zinc antimonate (space group No. 136) / r2SCAN+rVV10 / magnetic moment 0.00 μB/atom
Cu2ZnSiTeSe3 (space group No. 8) / HSE06+D3 / magnetic moment 0.00 μB/atom
V4Al5 (space group No. 12) / r²SCAN / magnetic moment 0.00 μB/atom
La2Ni2In (space group Pbam) / r²SCAN / magnetic moment 0.00 μB/atom
ScAgPo2 (space group No. 164) / r2SCAN+rVV10 / magnetic moment 0.00 μB/atom
Mn5Fe4O12 (space group No. 2) / r2SCAN+U / magnetic moment 0.14 μB/atom
Sn15TaTe16 (space group No. 160) / r2SCAN+rVV10 / magnetic moment 0.09 μB/atom
wurtzite-stannite copper zinc silicon selenide / r²SCAN / magnetic moment 0.00 μB/atom